Pd2Si (P-62m), free-standing 1.12 nm thick (10-10) film, 14 atomic layers, both faces Pd-terminated and cut 0.34 Å above the next Si layer / RPBE on rescaled r2SCAN geometries / electronic density of states at the Fermi energy, N(E_F) 0.273 states/(eV atom)
hexafluoroacetylacetone (enol) adsorbed on hydroxylated monoclinic HfO2(-111), with 2.3 terminal OH and 2.3 bridging OH per nm², associative (non-dissociative) adsorption at 0.76 nm⁻² / r2SCAN+rVV10 (remark: at best metastable, as a reacted form is lower in r2SCAN+rVV10; a bond of the surface opens) / energy cost of deforming the surface to its adsorbed geometry 2.61 eV / ΔE_def of the adsorbate 3.79 eV / adsorbate-slab interaction energy, excluding deformation energies -8.19 eV / E_c^nl contribution to E_ads -0.72 eV
wurtzite BeO (P63mc), Zn_Be, net charge -2 e / HSE06 hybrid DFT / separation between the zinc atom and each of its 2 nearest oxygen atoms 1.95 Å / Zn–O stretching force constant for the 2 nearest O neighbors 8.8 eV/Å² / Zn–O distance (3rd nearest O atom) 2.04 Å / k_stretch(Zn–O) for the 3rd nearest O 5.7 eV/Å² / d(Zn–Be) to the closest Be atom 2.11 Å / spring constant for stretching between zinc and the closest beryllium atom 7.6 eV/Å²
SiO2/Si(001) (model 3), Si atom (bonded to 1 H at 1.45 Å, 2 O at 1.64 to 1.65 Å and 1 Si at 2.30 Å; bonded to the added H; 0.5 Å into the amorphous SiO2 from the interface) at a regular Si-Si bond with added 2 H (charge 0; 0.6 Å into the Si from the interface) in a stack / r2SCAN ΔSCF on HSE06 geometries (remark: atoms' shifts narrowly missed their lab check; one small model of the interface; atoms move off their sites; a lower structure may be missing; the frozen core made Si's shifts 12% too large in test molecules; includes this model's interface dipole) / Si 2p binding energy minus its mean over interior atoms of the silicon without the defect 2.03 eV
gaseous AgF2, name: silver difluoride / PBE0-D3(BJ)//ωB97X-D3(BJ) (remark: not checked against measurements; a ground state's spin is unsure) / adiabatic ionization potential 12.27 eV
one Ni atom on free-standing monolayer 1H-MoS2 with Nb in place of one Mo, where it lands / r2SCAN+rVV10 (remark: this method missed its lab check) / out-of-plane distance from the centre plane of the sheet 2.61 Å
hafnium-alloyed rutile TiO2 containing 5 Hf in place of Ti per 8 formula units, one special quasirandom structure, stress-free, Imm2 symmetry, parent rutile axes with a ≤ b / r2SCAN+rVV10 (remark: not checked against measurements; undoped rutile TiO2 comes out much too soft; includes local shifts around the defects) / polar displacement parallel to a averaged over titanium sites 0.097 Å / mean Ti polar displacement along the b axis 0.097 Å / average polar displacement of Ti along c 0.000 Å
cubic Y2O3, V_O, total spin moment of 0 μB in the +2 charge state and 1 μB in the +1 charge state / HSE06 hybrid DFT (remark: the host also self-traps holes; such values missed their lab check) / free-to-bound emission linewidth at 0 K (hole capture in charge state +1) 0.49 eV
product complex of the gas-phase reaction Si(CH3)3(N(CH3)2) + Si(OCH3)(OSiH3)3 → Si(CH3)3(OCH3) + Si(OSiH3)3(N(CH3)2), singlet; second reactant: a molecular model of a methoxy group; surface modeled: silica / ωB97X-D3(BJ) / r(Si–N) for the bond made in the reaction 1.70 Å / Si-N Mayer bond order (bond formed by the reaction) 1.18
the gas-phase dissociative electron attachment e⁻ + AsH2(OH) → AsH2⁻ + OH / PBE0-D3(BJ)//ωB97X-D3(BJ) (remark: not checked against measurements) / E_th (thermochemical, 0 K) 2.00 eV
gas-phase reaction BH2(OSiMe3) → BH + SiMe3(OH) / transition-state theory on ωB97M-V//PBE0-D3(BJ) (remark: not checked against measurements; the saddle lies below the separated products) / log10(k∞/s⁻¹) at 200 °C -36.7 / log10(k∞/s⁻¹) at 300 °C -27.5 / log10(k∞/s⁻¹) at 400 °C -21.3
HfO2/SiO2/Si(001), Si atom (bonded to 1 H at 1.59 Å and 3 Si at 2.33 to 2.34 Å; bonded to the added H; 7.0 Å into the Si from the Si/SiO2 interface at the channel's upper face) at interstitial H (charge +1; 7.8 Å into the Si from the Si/SiO2 interface at the channel's lower face) in a stack / HSE06 hybrid DFT (remark: one small model of the interface) / IAO partial charge on Si in the ground state 0.22 e
Si2N2O (Cmc21), Cu on Si's site, charge -2, spin 1/2, about C1 symmetry, nucleus: Si with 1 O at 1.64 Å and 3 N at 1.65 to 1.74 Å, 2.93 Å from the atom with the most spin / HSE06 hybrid DFT (remark: the isotropic part lacks core polarization) / isotropic hyperfine interaction with the ²⁹Si nucleus 4.73 MHz / anisotropic ²⁹Si hyperfine constant b (A∥ = a + 2b) 0.50 MHz
polar o-ZrO2 with 18.8% of the cations replaced by Yb and 4.69% of the O sites left vacant as compensation, 0 GPa, Zr26Yb6O61 quasirandom supercell, single configuration, single domain, 1-axis on the long axis, 3-axis on the polarization vector as defined from cubic fluorite / DFT (PBEsol) (remark: not checked against measurements; the polar phase is strongly distorted) / stiffness coefficient C44 60 GPa / stiffness coefficient C55 59 GPa / stiffness coefficient C66 69 GPa
O vacancy filled by one H in amorphous In-Ga-Zn oxide, In:Ga:Zn atomic ratio 3:2:1, chemical potentials from (1/2)O2 and (1/2)H2, E_F at the CB edge, mean value for 3 sites with 3 In/1 Ga coordination / HSE06 hybrid DFT (remark: a learned potential made the glass; not checked against measurements) / formation energy in charge state +1 3.17 eV
near-interface C dangling bond (three C–Si back bonds) in model 2 of polar-face 4H-SiC/SiO2 after H addition, interface 2 (SiO2 on the carbon face, (000-1), of 4H-SiC), 0.9 Å into the 4H-SiC / r2SCAN meta-GGA (remark: one site in one model; shallow levels aren't counted; a lower structure may be missing) / q (stable for all E_F in the 4H-SiC gap) 0.00 e
gaseous WF5(OEt), name: ethoxopentafluorotungsten / ωB97M-V//ωB97X-D3(BJ) / E(anion, optimized) − E(anion, neutral geometry) -0.52 eV
cubic HfRuSb (F-43m), DFT-r2SCAN optimised crystal structure / PBEsol + Boltzmann transport with a constant relaxation time (remark: the same calculation in r2SCAN missed its lab check on Hall coefficients for a constant mean free path) / ordinary R_H at 295 K (low-field limit, negative if electron-like) 2.50 ×10⁻¹⁰ m³/C
wurtzite ZnO with Mg on 66.7% of the cation sites, (0001) film at +1% biaxial strain, one quasi-random Mg32Zn16O48 cell, uniform polarization reversal through the layered hexagonal structure / HSE06 on r2SCAN+rVV10 geometries (remark: not checked against measurements) / polarization switching barrier 113.2 meV per formula unit
monoclinic InGaZnO4 (P2/m), S_O, cation-ordered model, O sublattice site surrounded by 1 Ga + 3 In at 2.15 Å on average, spin moment 1 μB at charge +5 and 0 μB at charge +4, higher-energy local minimum at charge +4 / r2SCAN + one-dimensional multiphonon theory with HSE06 coupling (remark: it has rearranged away from the named sites; one charge is never the lowest (negative U); an unsure charge correction; one charge would lose its carrier to a band; from an extrapolated curve; other routes probably dominate; such values missed their lab check badly, and real capture can be far faster) / direct multiphonon electron capture cross-section at room temperature, charge state +5 4.4e-16 cm²
isolated neutral Al–Ba diatomic system, lowest-lying state found, classical elastic scattering, repulsive part of the interaction, vs. relative kinetic energy / scalar-relativistic MP2 (remark: not checked against measurements) / momentum-transfer cross section at 100 eV 4.63 Å² / momentum-transfer cross section at 300 eV 2.54 Å² / momentum-transfer cross section at 1000 eV 1.25 Å²
gaseous ZnMe(OSiH3), name: methyl(siloxo)zinc / ωB97X-D3(BJ) / distance between Zn and C 1.919 Å / distance between Zn and O 1.773 Å / bond angle ∠(C–Zn–O) 178 °
α-Ti (P63/mmc), Mg migration by the vacancy mechanism, path: the lowest for long-range travel within one plane, on Ti's site, paired with a vacancy of Ti / r2SCAN meta-GGA (remark: a rival form or path lies close; the same calculation in PBEsol missed its lab check) / lowest principal component of the activation elastic dipole tensor, transition state minus the orientation average of the ground state (positive if the crystal expands) -6.8 eV / ΔP_2 (ΔP_1 ≤ ΔP_2 ≤ ΔP_3), principal values of the saddle-point elastic dipole minus the orientation-averaged ground-state dipole, positive = expansive 0.4 eV / largest principal value of the saddle-point elastic dipole tensor relative to the orientationally averaged ground-state dipole tensor (positive for lattice expansion) 4.6 eV
SrPtSn (Pnma), r2SCAN structure, axes b < a < c / r2SCAN + Boltzmann transport with a constant relaxation time (remark: this method missed its lab check on Hall coefficients for a constant mean free path; the mean Hall coefficient's sign depends on the scattering that is assumed) / normal Hall coefficient at 295 K (low field along a, negative for n-type conduction) 5.70 ×10⁻¹⁰ m³/C / 295 K ordinary Hall coeff. (low field, B along b, − for electrons, + for holes) -1.94 ×10⁻¹⁰ m³/C / R_H (ordinary, B → 0, B ∥ c, T = 295 K, negative if electron-like) 3.09 ×10⁻¹⁰ m³/C / orientation-averaged normal Hall coefficient at 295 K (low field, negative for n-type conduction) 2.28 ×10⁻¹⁰ m³/C
low-cristobalite SiO2(101) carrying 4.9 single silanol (≡Si–OH) sites per nm², etch step (*O)SiF3 + SF4(g) → *OSF3 + SiF4(g) (SF4 breaking the last Si-O back bond; once the site has reacted with 2 HF), simulation box with 1.63 nm² in-plane area / r2SCAN+rVV10 (remark: this method missed its lab check on barriers) / barrier height ΔE‡ above the adsorbed pre-reaction complex 0.91 eV / E(TS) − E(separated reactants) 0.36 eV / backward activation energy E_a,b (adsorbed products as reference) 0.51 eV
SiC (P63mc), 4H polytype, in shear on (11-22) along [-1-123], other stresses relaxed / r2SCAN meta-GGA / interatomic distance of the most elongated Si-C neighbor pair at 34.1% applied shear strain 2.015 Å
non-crystalline Ga2O3, O atom (neighbours Ga at 1.88 Å (which has 3 O), Ga at 1.93 Å (5 O), Ga at 1.98 Å (5 O), Ga at 2.27 Å (5 O); 2.89 Å from the defect) at interstitial H (charge -1; as H on metal; nearest metals Ga at 1.5 Å, Ga at 2.9 Å, Ga at 2.9 Å, Ga at 3.0 Å and Ga at 3.0 Å) / r2SCAN meta-GGA (remark: not checked against measurements; a learned potential made the glass; usually not the lowest form at this charge; includes a lasting rearrangement of the glass; without the cell's charged background, about 0.2 eV higher per unit of positive charge; with the core hole its sign may differ) / O 1s binding energy shift in the initial-state approximation, relative to the O mean in the pristine film 0.66 eV / initial-state O 1s core-level shift (CLS) from the same atom's binding energy in the pristine structure 0.67 eV
Si(111) surface whose outermost atoms are each bonded to one terminal H, ordered monolayer of the alkene C13H26 (Si-H* + R-CH=CH2 → Si-CH2CH2R*, R = undecyl), grafting density 3.91 molecules/nm², 2 per simulation cell / BEEF-vdW on rev-vdW-DF2 geometries (remark: not checked against measurements) / monolayer formation energy per molecule from the uncoated substrate and the vapor (negative values favorable) -1.67 eV
monoclinic ZrO2, space group P21/c, doped with zinc (9.38% of cation sites) and containing 4.69% compensating oxygen vacancies, unstressed, disorder represented by a single Zr29Zn3O61 quasirandom cell / r2SCAN+rVV10 (remark: not checked against measurements) / energy above the polar orthorhombic phase (Pca2_1) -31.7 meV per formula unit
gas-phase oxidative addition NbCp(CO)3 + NH3 → NbH(NH2)Cp(CO)3 / ωB97M-V//ωB97X-D3(BJ) / Eckart κ(T) for the highest transition state at T = 100 °C 2.9 / Eckart κ(T) for the highest transition state at T = 200 °C 1.9 / Eckart κ(T) for the highest transition state at T = 300 °C 1.5 / Eckart κ(T) for the highest transition state at T = 400 °C 1.4
unsupported (110) nanosheet comprising 8 cationic layers of orthorhombic Pca21-ZrO2, polar axis along [001], (1×2) surface cell, no adsorbates / r2SCAN+rVV10 (remark: not checked against measurements) / average bond length d_avg in cation layer 1 from the surface (mean of both sides of the slab) 2.075 Å / average bond length d_avg in cation layer 2 from the surface (mean of both sides of the slab) 2.143 Å / average bond length d_avg in cation layer 3 from the surface (mean of both sides of the slab) 2.144 Å / average bond length d_avg in cation layer 4 from the surface (mean of both sides of the slab) 2.148 Å
Si–C bond-breaking reaction of Si(CH2SiH3)(OH)2-CH2SiH3 (a cluster modeling SiC or SiCO) with OH⁻ in water, with 3 extra explicit water molecules and 1 M etchant, via an associative route / PBE0-D3(BJ)/SMD//B3LYP-D4 (remark: this method missed its lab check) / Gibbs free energy of association of the separated reactants into the reactant complex at 25 °C -11.1 kJ/mol / relative Gibbs energy of TS1 (Si-O formation, 25 °C, separated reactants taken as zero) 62.2 kJ/mol / relative Gibbs energy of the intermediate adduct (25 °C, separated reactants taken as zero) 46.8 kJ/mol / G(TS2) − ΣG(isolated reactants) for Si–C bond breaking with H transfer at 25 °C 106.6 kJ/mol / ΔG(separated reactants → product complex) at 25 °C -80.6 kJ/mol